Simulation summary

Within DFT (r2SCAN), B2 YbTl (remark: metallic, and in good metals electrons carry most of the heat) is found to have a bulk over shear modulus of 2.00, a longitudinal sound speed of 2.59 km/s, a transverse sound speed of 1.42 km/s, a mean sound speed of 1.58 km/s, a Debye temperature of 156 K and a minimum lattice thermal conductivity of 0.33 W/(m K).

Ti2Ta2Nb3 (space group C2/m) was studied in DFT (r2SCAN) (remark: metallic, and in good metals electrons carry most of the heat), where its bulk over shear modulus equals 6.26, its longitudinal sound speed equals 4.40 km/s, its transverse sound speed equals 1.60 km/s, its mean sound speed equals 1.81 km/s, its Debye temperature equals 207 K and its minimum lattice thermal conductivity equals 0.62 W/(m K).

Within DFT (r2SCAN), SrCu2(SeO3)2Cl2 (space group P21) is found to have a bulk over shear modulus of 1.91, a longitudinal sound speed of 4.27 km/s, a transverse sound speed of 2.37 km/s, a mean sound speed of 2.64 km/s, a Debye temperature of 312 K and a minimum lattice thermal conductivity of 0.79 W/(m K).

Within r2SCAN+U, Na7Co2O6 (space group Cc) is found to have a bulk over shear modulus of 2.32, a longitudinal sound speed of 5.18 km/s, a transverse sound speed of 2.71 km/s, a mean sound speed of 3.03 km/s, a Debye temperature of 373 K and a minimum lattice thermal conductivity of 1.0 W/(m K).

CoTi2Se4 (space group C2/m) was studied in DFT (r2SCAN) (remark: metallic, and in good metals electrons carry most of the heat), where its bulk over shear modulus equals 1.49, its longitudinal sound speed equals 4.78 km/s, its transverse sound speed equals 2.84 km/s, its mean sound speed equals 3.15 km/s, its Debye temperature equals 351 K and its minimum lattice thermal conductivity equals 0.82 W/(m K).

Within DFT (r2SCAN), TaFe2B (space group Cmcm) (remark: metallic, and in good metals electrons carry most of the heat) is found to have a bulk over shear modulus of 1.48, a longitudinal sound speed of 6.32 km/s, a transverse sound speed of 3.77 km/s, a mean sound speed of 4.17 km/s, a Debye temperature of 558 K and a minimum lattice thermal conductivity of 1.6 W/(m K).

α-MgCl2 (space group R-3m) was studied in r2SCAN+rVV10, where its bulk over shear modulus equals 1.70, its longitudinal sound speed equals 4.23 km/s, its transverse sound speed equals 2.43 km/s, its mean sound speed equals 2.70 km/s, its Debye temperature equals 286 K and its minimum lattice thermal conductivity equals 0.64 W/(m K).

Within DFT (r2SCAN), Sr2Zn3InGe4 (space group P-4m2) (remark: metallic, and in good metals electrons carry most of the heat) is found to have a bulk over shear modulus of 2.19, a longitudinal sound speed of 4.03 km/s, a transverse sound speed of 2.15 km/s, a mean sound speed of 2.40 km/s, a Debye temperature of 257 K and a minimum lattice thermal conductivity of 0.60 W/(m K).

LuRu3O9 (space group P21/m) was studied in DFT (r2SCAN), where its bulk over shear modulus equals 1.67, its longitudinal sound speed equals 6.45 km/s, its transverse sound speed equals 3.72 km/s, its mean sound speed equals 4.13 km/s, its Debye temperature equals 548 K and its minimum lattice thermal conductivity equals 1.5 W/(m K).

Within r2SCAN+rVV10, RbDy2CuSe4 (space group Cmcm) is found to have a bulk over shear modulus of 1.79, a longitudinal sound speed of 3.81 km/s, a transverse sound speed of 2.16 km/s, a mean sound speed of 2.40 km/s, a Debye temperature of 242 K and a minimum lattice thermal conductivity of 0.52 W/(m K).

FePd3Au2 (space group Cmmm) was studied in DFT (r2SCAN) (remark: metallic, and in good metals electrons carry most of the heat), where its bulk over shear modulus equals 3.95, its longitudinal sound speed equals 4.05 km/s, its transverse sound speed equals 1.76 km/s, its mean sound speed equals 1.99 km/s, its Debye temperature equals 237 K and its minimum lattice thermal conductivity equals 0.68 W/(m K).

Sc2Al2Ge2C (space group I4/mmm) was studied in DFT (r2SCAN) (remark: metallic, and in good metals electrons carry most of the heat), where its bulk over shear modulus equals 1.52, its longitudinal sound speed equals 6.75 km/s, its transverse sound speed equals 4.00 km/s, its mean sound speed equals 4.43 km/s, its Debye temperature equals 522 K and its minimum lattice thermal conductivity equals 1.3 W/(m K).

Mg2Ag9Sn (space group P4/mmm) was studied in DFT (r2SCAN) (remark: metallic, and in good metals electrons carry most of the heat), where its bulk over shear modulus equals 3.31, its longitudinal sound speed equals 3.75 km/s, its transverse sound speed equals 1.74 km/s, its mean sound speed equals 1.96 km/s, its Debye temperature equals 223 K and its minimum lattice thermal conductivity equals 0.59 W/(m K).

Within DFT (r2SCAN), MgTiFe4 (space group F-43m) (remark: metallic, and in good metals electrons carry most of the heat) is found to have a bulk over shear modulus of 1.82, a longitudinal sound speed of 5.53 km/s, a transverse sound speed of 3.11 km/s, a mean sound speed of 3.46 km/s, a Debye temperature of 432 K and a minimum lattice thermal conductivity of 1.2 W/(m K).

Within DFT (r2SCAN), Nb5Pd4Au (space group P4/mmm) (remark: metallic, and in good metals electrons carry most of the heat) is found to have a bulk over shear modulus of 2.67, a longitudinal sound speed of 5.24 km/s, a transverse sound speed of 2.62 km/s, a mean sound speed of 2.94 km/s, a Debye temperature of 345 K and a minimum lattice thermal conductivity of 0.91 W/(m K).

Within r2SCAN+rVV10, K2PrBr5 (space group Pnma) is found to have a bulk over shear modulus of 1.79, a longitudinal sound speed of 3.01 km/s, a transverse sound speed of 1.70 km/s, a mean sound speed of 1.89 km/s, a Debye temperature of 178 K and a minimum lattice thermal conductivity of 0.36 W/(m K).

Within DFT (r2SCAN), Sr2Pd4GaAs3 (space group P-4m2) (remark: metallic, and in good metals electrons carry most of the heat) is found to have a bulk over shear modulus of 3.08, a longitudinal sound speed of 4.22 km/s, a transverse sound speed of 2.01 km/s, a mean sound speed of 2.26 km/s, a Debye temperature of 249 K and a minimum lattice thermal conductivity of 0.63 W/(m K).

Within DFT (r2SCAN), Ba2Pt6ZnSi (space group R-3m) (remark: metallic, and in good metals electrons carry most of the heat) is found to have a bulk over shear modulus of 3.77, a longitudinal sound speed of 3.52 km/s, a transverse sound speed of 1.56 km/s, a mean sound speed of 1.76 km/s, a Debye temperature of 189 K and a minimum lattice thermal conductivity of 0.48 W/(m K).

GdCrOSe2 (space group C2/m) was studied in DFT (r2SCAN), where its bulk over shear modulus equals 1.82, its longitudinal sound speed equals 4.94 km/s, its transverse sound speed equals 2.78 km/s, its mean sound speed equals 3.10 km/s, its Debye temperature equals 352 K and its minimum lattice thermal conductivity equals 0.85 W/(m K).

Within DFT (r2SCAN), Ho2O3 (space group C2/m) is found to have a bulk over shear modulus of 2.23, a longitudinal sound speed of 5.30 km/s, a transverse sound speed of 2.81 km/s, a mean sound speed of 3.14 km/s, a Debye temperature of 393 K and a minimum lattice thermal conductivity of 1.1 W/(m K). When Ho2O3 (Mn2O3 type, Ia-3) is measured, the longitudinal speed of sound is 5.139 km/s (polycrystal, 298 K, resonance), the transverse speed of sound is 2.793 km/s (polycrystal, 298 K, resonance) and the Debye temperature is 376.9 K (polycrystal, 298 K, from elastic constants).

Within DFT (r2SCAN), Ca2CoAgN (space group P4/mmm) (remark: metallic, and in good metals electrons carry most of the heat) is found to have a bulk over shear modulus of 1.77, a longitudinal sound speed of 5.26 km/s, a transverse sound speed of 2.98 km/s, a mean sound speed of 3.32 km/s, a Debye temperature of 376 K and a minimum lattice thermal conductivity of 0.90 W/(m K).

Within DFT (r2SCAN), Y2Ru2Ge2C (space group C2/m) (remark: metallic, and in good metals electrons carry most of the heat) is found to have a bulk over shear modulus of 1.96, a longitudinal sound speed of 5.40 km/s, a transverse sound speed of 2.97 km/s, a mean sound speed of 3.31 km/s, a Debye temperature of 380 K and a minimum lattice thermal conductivity of 0.94 W/(m K).

AgCoF3 (space group P-1) was studied in r2SCAN+U, where its bulk over shear modulus equals 7.60, its longitudinal sound speed equals 4.13 km/s, its transverse sound speed equals 1.38 km/s, its mean sound speed equals 1.57 km/s, its Debye temperature equals 195 K and its minimum lattice thermal conductivity equals 0.66 W/(m K).

Within DFT (r2SCAN), LaHfPd6 (space group P4/mmm) (remark: metallic, and in good metals electrons carry most of the heat) is found to have a bulk over shear modulus of 2.30, a longitudinal sound speed of 4.47 km/s, a transverse sound speed of 2.35 km/s, a mean sound speed of 2.63 km/s, a Debye temperature of 303 K and a minimum lattice thermal conductivity of 0.77 W/(m K).